DFT results

With HSE06+D3, we obtain for C₂H₆Cl₅TaTe (space group Cmc2₁) (+1.8% shear deformation between [010] and [001]) a calculated min. direct gap of 2.806 eV, a strain energy per atom of 0.064 meV atom⁻¹ and a shear stress σ_s of 0.088 GPa.